First-principles data

Formula & Symmetry & Case & Method & Result \\
\hline
Sc5Ru & C2/m & - & r2SCAN+rVV10 & atomic volume 22.0 A^3/atom \\
MnRu6Al5 & Cmmm & - & r2SCAN & B0 221 GPa \\
TaZn8GaSi6Sb16 & I-4 & ISPIN = 1 & HSEsol & calculated bandgap 0.55 eV \\
Ba2Sn3O8 & C2/m & - & HSEsol & atomic volume 15.7 A^3/atom \\
ScNbGe & P4/nmm & (001)-oriented surface & r2SCAN & specific surface energy 1.13 J m⁻² \\
InAsS4 & I-4 & - & HSE06 & calculated direct band gap 3.37 eV; calculated energy gap including spin-orbit interaction 3.04 eV \\
Dy2Ir2Be & C2/c & - & r2SCAN & modulus of elasticity in shear 39 GPa; E 107 GPa \\
ZnGaPS & R3m & - & HSE06+D3 & net magnetization 0.00 μ_B/atom \\